{"compound": "strontium nickel silicide (SrNiSi)", "space_group": "P4/nmm", "method": "DFT (PBEsol)", "volume per atom [Å³ per atom]": 22.4}
{"compound": "Mo-Al-Rh compound Mo₂AlRh", "space_group": "Cmmm", "method": "DFT (PBEsol)", "formation energy per atom [eV per atom]": -0.19}
{"compound": "Ir-Ru compound IrRu", "space_group": "Pm3̄m", "method": "DFT (r2SCAN)", "calculated density [g/cm3]": 16.57, "average nearest-neighbour interatomic distance [angstrom]": 2.672, "lattice constant a [angstrom]": 3.086, "⟨dNN⟩ (Ru site, 8-fold coordination) [angstrom]": 2.672}
{"compound": "CdSbAs", "space_group": "P3m1", "method": "rev-vdW-DF2", "remark": "without LO-TO splitting", "highest Γ-point phonon frequency [cm-1]": 150}
{"compound": "w-AlN", "system": "(112̄0) plane strained biaxially by -2.4%, remaining dimensions unchanged", "method": "PET-OMAD-S (machine-learned potential)", "E(ε) − E(0) [meV/atom]": 18.34, "direction-averaged in-plane stress σip (positive for tension) [GPa]": -12.14}
{"compound": "ordered RbCl₀.₂₅Br₀.₇₅", "space_group": "Pm3̄m", "system": "uniaxially strained by +2.4% along [110]", "method": "PBEsol+D3(BJ)", "volume per atom [Å³ per atom]": 37.2}
{"compound": "Ti-Ru-Pt-Al compound TiRuPtAl", "space_group": "P4mm", "method": "hybrid DFT (HSE06)", "remark": "doubtful: it includes the strain energy of another functional's geometry", "formation energy per atom [eV per atom]": -1.09}
{"compound": "SrGeN₂O₈", "space_group": "C2/m", "method": "DFT (PBEsol)", "remark": "without LO-TO splitting", "highest Γ-point phonon frequency [cm-1]": 1119}